Q: What does BLYP give for La5Ir2Zn5 (C2/m)?
A: The electronic density of states near the Fermi level (within about 0.4 eV) is 0.887 states/eV per atom.

Q: What does PBEsol give for Ga substituting for In in Ba4ZnIn2 (I4/mmm) (1 in 8)?
A: The electronic density of states near the Fermi level (within about 0.4 eV) is 0.910 states/eV per atom.